- LaYBiTe (R3m): r²SCAN+rVV10 absorption of a small sphere in water (400 to 700 nm) 11 μm²/μm³, absorption of a small sphere in water (700 to 1350 nm) 14 μm²/μm³
- Y4Rh2Ag (R-3m): r2SCAN absorption of a small sphere in water (400 to 700 nm) 22 μm²/μm³, absorption of a small sphere in water (700 to 1350 nm) 7.0 μm²/μm³
- YScPd₄Zn₂ (R3̄m): r2SCAN absorption of a small sphere in water (400 to 700 nm) 27 μm²/μm³, absorption of a small sphere in water (700 to 1350 nm) 5.1 μm²/μm³
- YAu2Si2 (P4/nmm): r2SCAN absorption of a small sphere in water (400 to 700 nm) 13 μm²/μm³, absorption of a small sphere in water (700 to 1350 nm) 5.4 μm²/μm³
- Sc₃Au₄Sn₄ (Immm): r2SCAN absorption of a small sphere in water (400 to 700 nm) 12 μm²/μm³, absorption of a small sphere in water (700 to 1350 nm) 4.0 μm²/μm³
- TaPd₉Sb₂ (P4/mmm): r2SCAN absorption of a small sphere in water (400 to 700 nm) 13 μm²/μm³, absorption of a small sphere in water (700 to 1350 nm) 3.8 μm²/μm³
- CaMgAu2Al2 (P-3m1): r2SCAN absorption of a small sphere in water (400 to 700 nm) 20 μm²/μm³, absorption of a small sphere in water (700 to 1350 nm) 3.2 μm²/μm³
- TaWO6 (Fm-3m): r2SCAN absorption of a small sphere in water (400 to 700 nm) 2.2 μm²/μm³, absorption of a small sphere in water (700 to 1350 nm) 4.9 μm²/μm³
- Mg₃Pt₂Ag (Cmmm): r2SCAN absorption of a small sphere in water (400 to 700 nm) 19 μm²/μm³, absorption of a small sphere in water (700 to 1350 nm) 3.5 μm²/μm³
- Y₂HfPt₄Ga₃ (P4̄m2): r2SCAN absorption of a small sphere in water (400 to 700 nm) 20 μm²/μm³, absorption of a small sphere in water (700 to 1350 nm) 6.6 μm²/μm³
- La₂RhZn₄Ga₃ (P4̄m2): r2SCAN absorption of a small sphere in water (400 to 700 nm) 17 μm²/μm³, absorption of a small sphere in water (700 to 1350 nm) 4.6 μm²/μm³
- Co₃Ni₂ (R3̄m): r2SCAN absorption of a small sphere in water (400 to 700 nm) 13 μm²/μm³, absorption of a small sphere in water (700 to 1350 nm) 3.4 μm²/μm³